DFT results

An O atom (neighbours Ga at 1.87 Å (which has 4 O), Zn at 1.99 Å (4 O), Zn at 2.02 Å (4 O), Zn at 2.26 Å (3 O); 3.45 Å from the defect) at an O vacancy (charge 0; the missing O was bonded to 4 Zn; nearest metals Zn at 1.6 Å, Zn at 1.8 Å, Zn at 1.8 Å, Zn at 2.9 Å and Zn at 3.1 Å) in amorphous 1:3:6 indium-gallium-zinc oxide (broadening = 1 eV, energy calibrated to expt. ZnO peak) was studied in r2SCAN with a full core hole (remark: such values missed their lab check; a learned potential made the glass), where its O K-edge XANES onset energy at σ = 0.25 Mb equals 532.21 eV, its intensity-weighted mean energy of the O K-edge absorption (528–548 eV) equals 538.44 eV and its energy of the sole O K-edge XANES peak equals 536.6 eV.
An O atom (neighbours Ga at 1.86 Å (which has 4 O), In at 2.11 Å (5 O), In at 2.11 Å (6 O); 2.78 Å from the defect) at an O vacancy (charge +2; the missing O was bonded to 3 In and 1 Ga; nearest metals In at 2.4 Å, Ga at 2.5 Å, In at 2.5 Å, In at 2.6 Å and Ga at 3.3 Å) in amorphous In-Ga oxide (In:Ga = 2:1) was studied in r2SCAN with a full core hole (remark: such values missed their lab check; a learned potential made the glass; includes a lasting rearrangement of the glass), where its O K-edge XANES onset shift (same atom, with defect minus without) equals -0.12 eV and its shift in the center of gravity of the O K-edge absorption relative to the same atom without the defect equals 0.10 eV.